Simulation summary

Crystal; Space group; Method; Result
Ni2IrCu; Cmmm; r2SCAN meta-GGA; "hyperbolic spectral bandwidth Δ(ħω) 0.00 eV; interband ε_2 averaged over 800–2500 nm 59"
rhombohedral Au2 Ir1 Mg4; No. 166; r2SCAN meta-GGA; "Mg–Au nearest-neighbor distance 2.73 Å; Mg–Ir nearest-neighbor distance 2.75 Å"
orthorhombic YMnO3; Pnma; r2SCAN+U; "absolute difference between majority- and minority-spin VBM energies 1.70 eV; energy separation between the spin-up and spin-down conduction band minima 1.92 eV"
rhombohedral Cl6 Cs1 Na2 Tl1; No. 146; r2SCAN+rVV10; formation enthalpy -1.70 eV/atom